r2SCAN run on orthorhombic SrZn2O3 (Cmc21, No. 36) finished: electronic permittivity by r2SCAN = 3.77